Simulation summary

With DFT (r2SCAN), we obtain for BaGd7HO15Sc8 (Cm, monoclinic) an energy of formation of -2.89 eV/atom. Calculations on BaLaLuRuSiO3 (P4/nmm) with DFT (r2SCAN) yield an energy of formation of -2.60 eV/atom.